Simulation summary

DFT (PBEsol) run on Cs2TiF6 in No. 164, -0.75% biaxial strain in the (0001) plane finished: calculated direct band gap = 5.057 eV
GFN1-xTB (tight binding) run on InGa2BP4 in P3m1, P3m1 order with 20% unlike pairs finished: cell volume per atom = 20.6 Å3/atom
DFT (PBE) run on PbB2GeO6 in No. 148, +3% biaxial strain in the (0001) plane finished: cell volume per atom = 11.9 Å3/atom
DFT-LDA run on MoSTe in No. 186 finished: cell volume per atom = 19.9 Å3/atom